Computed values

When a neutral vacancy on the Ti sublattice (site 4 of 4) in HfTi9Ge6 (P312) (vs. pure elements, 32 atoms/cell) is calculated with r²SCAN, the energy of formation is 2.38 eV.

We ran MACE-MPA-0 (machine-learned potential) on neutral O at an interstitial site in Y2In3Al3N8 (P-4) (vs. pure elements, 32 atoms/cell) and found that its energy of formation is -0.52 eV.

We ran HSE06 on a neutral Ga-on-In antisite defect (site 2 of 2) in In2GaAs3 (P2_1) (vs. pure elements, 24 atoms/cell) (remark: doubtful: it includes the strain energy of another functional's geometry) and found that its energy of formation is -0.14 eV.

We ran r²SCAN on a neutral C-on-Si antisite defect (site 5 of 5) in Si5C3 (P3m1) (32-atom cell, Si-rich growth conditions) (remark: doubtful) and found that its energy of formation is 3.76 eV.

We ran PBEsol on a neutral Hg-on-Ca antisite defect in CaHg2 (P6/mmm) (36-atom cell, Hg-rich growth conditions) and found that its energy of formation is 0.10 eV.

When a neutral Pt vacancy (next to 6 Te) in PtSeTe (P-3m1) (36-atom cell, from the pure elements) is calculated with rVV10, the energy of formation is 2.10 eV.

We ran HSE06 on a neutral vacancy on the Mg sublattice in Mg8SiGe3 (Pm-3m) (vs. pure elements, 24 atoms/cell) (remark: doubtful: it includes the strain energy of another functional's geometry) and found that its energy of formation is 2.27 eV.

When a neutral Se-on-Te antisite defect (next to 3 Cd and 1 Pb) in PbCd3SeTe3 (Pmm2) (vs. pure elements, 32 atoms/cell) is calculated with PET-MAD-S 1.6 (machine-learned potential), the energy of formation is -0.32 eV.

We ran PBEsol on a neutral Al vacancy (site 2 of 4) in Al8PAs7 (R3) (64-atom cell, from the pure elements) and found that its energy of formation is 2.69 eV.

We ran PBEsol on neutral H at an interstitial site in Pb8S5Se3 (P-1) (vs. pure elements, 32 atoms/cell) (remark: doubtful) and found that its energy of formation is 0.88 eV.

We ran r2SCAN+SOC on a neutral Sn-on-Ir antisite (4-fold site) in BaIr2GaSn (P4/nmm) (30-atom cell, from the pure elements) (remark: doubtful: it includes the strain energy of another functional's geometry) and found that its energy of formation is 1.13 eV.

When a neutral vacancy on the In sublattice in Mg3La3AuIn2 (P31m) (vs. pure elements, 27 atoms/cell) is calculated with r2SCAN+SOC, the energy of formation is 2.03 eV.

When a neutral Sn-on-Si antisite defect (site 7 of 7) in Sn8Si7C (P1) (vs. pure elements, 32 atoms/cell) is calculated with PET-OMat-S (machine-learned potential), the energy of formation is 0.31 eV.

When a neutral vacancy on the B sublattice in CaVB4 (P6/mmm) (vs. pure elements, 24 atoms/cell) is calculated with PET-OMAD-S (machine-learned potential), the energy of formation is 2.73 eV.

We ran MACE-MPA-0 (machine-learned potential) on a neutral Ni-on-Mn antisite defect in MnFePd3Ni3 (P4mm) (vs. pure elements, 32 atoms/cell) and found that its energy of formation is 0.82 eV.

We ran PBEsol on a neutral vacancy on the P sublattice (next to 5 Co and 1 Ni) in Co3NiP4 (Pm) (vs. pure elements, 32 atoms/cell) and found that its energy of formation is 1.21 eV.

We ran PBEsol on a neutral Fe-on-Nb antisite defect (12-fold site) in Nb5Fe4Si4 (I4/m) (vs. pure elements, 26 atoms/cell) (remark: doubtful: the cells may be in different spin or electronic states, so their differences needn't come from the stated change) and found that its energy of formation is 1.07 eV.

When a neutral vacancy on the Se sublattice (site 1 of 3) in Ge4Se3Te (Pm) (vs. pure elements, 32 atoms/cell) is calculated with SCAN (remark: doubtful: it includes the strain energy of another functional's geometry), the energy of formation is 2.33 eV.

When a neutral Zr vacancy (site 1 of 2) in Zr2O (P312) (36-atom cell, Zr-rich) is calculated with SevenNet-l3i5 (machine-learned potential), the energy of formation is 1.48 eV.

When a neutral vacancy on the Mn sublattice in BaMn2As2O (P4/mmm) (vs. pure elements, 24 atoms/cell) is calculated with r²SCAN (remark: doubtful: it includes the strain energy of another functional's geometry), the energy of formation is 1.15 eV.

When a neutral Cd vacancy (site 2 of 2) in Cd4ZnTe5 (I-4m2) (30-atom cell, from the pure elements) is calculated with SOGGA11 (remark: doubtful: it includes the strain energy of another functional's geometry), the energy of formation is 3.08 eV.

We ran MACE-MPA-0 (machine-learned potential) on a neutral vacancy on the Sc sublattice (site 1 of 3) in Sc5As4Se (Immm) (vs. pure elements, 30 atoms/cell) and found that its energy of formation is 3.35 eV.

When neutral H at an interstitial site in Ni5InTe (P4/mmm) (vs. pure elements, 28 atoms/cell) is calculated with HSE06 (remark: doubtful: it includes the strain energy of another functional's geometry), the energy of formation is 0.13 eV.

We ran r²SCAN on a neutral vacancy on the B sublattice (site 1 of 2) in TiWB2 (Amm2) (vs. pure elements, 28 atoms/cell) and found that its energy of formation is 3.04 eV.

When a neutral S self-interstitial in Sc5PS4 (Immm) (vs. pure elements, 30 atoms/cell) is calculated with r²SCAN, the energy of formation is 2.88 eV.

We ran r²SCAN on a neutral vacancy on the Mg sublattice (next to 4 Ca and 4 La) in Ca3Mg4La (P4/mmm) (vs. pure elements, 32 atoms/cell) and found that its energy of formation is 1.11 eV.

When neutral H at an interstitial site in Ta5TiC5Si (Cm) (vs. pure elements, 36 atoms/cell) is calculated with HSE06 (remark: doubtful: it includes the strain energy of another functional's geometry), the energy of formation is 0.43 eV.

When a neutral vacancy on the Hf sublattice (site 3 of 3) in Hf3Zr2C3N2 (P1) (vs. pure elements, 30 atoms/cell) is calculated with HSE06 (remark: doubtful: it includes the strain energy of another functional's geometry), the energy of formation is 8.59 eV.

When a neutral N vacancy (site 4 of 5) in In2Al3N5 (R3m) (40-atom cell, from the pure elements) is calculated with r²SCAN, the energy of formation is 4.48 eV.

When a neutral vacancy on the Pb sublattice in PdPbF6 (R-3m) (vs. pure elements, 32 atoms/cell) is calculated with r2SCAN+rVV10, the energy of formation is 8.67 eV.

When a neutral Ag vacancy (site 3 of 3) in NiAg3In6 (P3m1) (30-atom cell, from the pure elements) is calculated with PBEsol (remark: doubtful), the energy of formation is -0.07 eV.

When a neutral Pd vacancy in BaPdGe2 (R-3m) (52-atom cell, from the pure elements) is calculated with AM05 (remark: doubtful: it includes the strain energy of another functional's geometry), the energy of formation is 1.87 eV.